Calculated properties

According to HSE06, Co₄Ni₅Cu [Cm] has a net magnetic moment of 1.1 μB/atom. According to r2SCAN, Ni₅Si(010) [Cmmm] (10.2 Å film) (remark: doubtful) has a net magnetic moment of 0.3 μB/atom. At the HSE06 level, FeCo₄Ni₇(001) [P1̄] (6.0 Å film) shows a net magnetic moment of 1.4 μB/atom. According to HSEsol, Ti₃Pd₂ [P4/mmm] has a net magnetic moment of 0.3 μB/atom. At the r2SCAN level, Fe₅Ag₄Ni [Pmmm] shows a net magnetic moment of 1.5 μB/atom. According to r²SCAN+rVV10, YMn2PN [Cmcm] has a net magnetic moment of 1.0 μB/atom. According to HSE06, CdVO₃(100) [Pnma] (21.4 Å film) has a net magnetic moment of 0.2 μB/atom. At the HSE06 level, Ca₄CoNiO₆ [C2/m] shows a net magnetic moment of 0.1 μB/atom.